First-principles data

1. Nd6Ge2RuS14 (space group P3): DFT-r2SCAN (remark: 4f moments left out) net spin moment 0.0 μB/atom
2. Ca6Ni8Cu8Si7H (space group Fm-3m): DFT-r2SCAN net spin moment 0.0 μB/atom
3. triclinic HAsO3 (space group P-1): r²SCAN+D4 net spin moment 0.0 μB/atom
4. orthorhombic CsZr12Ge12Sb8Te4 (space group Cmmm): r²SCAN+rVV10 net spin moment 0.0 μB/atom
5. Os3IrGaSi3 (space group R3): r²SCAN+rVV10 net spin moment 0.0 μB/atom
6. tetragonal Nd3Si6N11 (space group P4bm): HSEsol (remark: 4f moments left out) net spin moment 0.0 μB/atom
7. NiPd2Te4 (space group C2/m): DFT-r2SCAN net spin moment 0.0 μB/atom
8. orthorhombic HfCoP (space group Pnma): r²SCAN+rVV10 net spin moment 0.0 μB/atom
9. KPt2Hg4 (space group P4/mmm): DFT-r2SCAN net spin moment 0.0 μB/atom
10. triclinic Li3AgMgBeAl4Se2S8 (space group P1): r²SCANh net spin moment 0.0 μB/atom
11. orthorhombic AcSCl (space group Pnma): r²SCAN+rVV10 net spin moment 0.0 μB/atom
12. orthorhombic Ni7GeN (space group Pmma): DFT-r2SCAN (remark: the magnetic order is undecided) net spin moment 0.3 μB/atom
13. triclinic K2(NO2)(NO3) (space group P1): DFT-r2SCAN net spin moment 0.0 μB/atom
14. orthorhombic CePt4Ga (space group Cmmm): DFT-r2SCAN (remark: the magnetic order is undecided) net spin moment 0.2 μB/atom
15. orthorhombic Rb2Zn6O7 (space group Pnnm): r²SCAN+rVV10 net spin moment 0.0 μB/atom
16. triclinic Na3La(O2)3 (space group P1): DFT-r2SCAN net spin moment 0.0 μB/atom
17. monoclinic Ge2P2Se6 (space group P21/c): r²SCAN+D4 net spin moment 0.0 μB/atom
18. BiSbO2S (space group P21): DFT-r2SCAN net spin moment 0.0 μB/atom
19. Zr5Al13Ge2 (space group I-4): DFT-r2SCAN net spin moment 0.0 μB/atom
20. triclinic NiHf11O24 (space group P-1): DFT-r2SCAN net spin moment 0.0 μB/atom
21. cubic ZnFe3N4 (space group P-43m): DFT-r2SCAN net spin moment 0.0 μB/atom
22. Sc7IrMo8O32 (space group C2/m): DFT-r2SCAN net spin moment 0.0 μB/atom
23. tetragonal Y4Rh2N (space group P4/mmm): DFT-r2SCAN net spin moment 0.0 μB/atom
24. Sc3Bi2Br2 (space group R-3m): r²SCAN+D4 net spin moment 0.0 μB/atom